At the LAK on r2SCAN geometries level, an O atom (bonded to 1 Ga and 3 Zn; 3.68 Å from the defect) at interstitial H (charge -1; as H on metal; nearest metals Zn at 1.7 Å, Ga at 1.8 Å, Ga at 2.7 Å, Zn at 2.8 Å and Zn at 3.0 Å) in amorphous Ga-Zn oxide (Ga:Zn = 1:2) (remark: such values missed their lab check; a learned potential made the glass; usually not the lowest form at this charge; includes a lasting rearrangement of the glass) shows a ¹⁷O quadrupole coupling C_Q (eQV_zz/h) of -2.58 MHz. At the DFT-r2SCAN level, an O atom (bonded to 2 Ga and 2 Zn; 3.29 Å from the defect) at an O vacancy holding two H (charge +2; as one H on metal and a hydroxyl; the missing O was bonded to 2 Ga and 2 Zn; nearest metals Ga at 1.7 Å, Ga at 2.3 Å, Zn at 2.4 Å, Zn at 2.5 Å and Ga at 3.5 Å) in a-Ga-Zn-O (cation ratio Ga:Zn = 2:1) (remark: such values missed their lab check; a learned potential made the glass) shows a ¹⁷O quadrupole coupling C_Q (eQV_zz/h) of -2.39 MHz and a quadrupolar asymmetry of 0.56.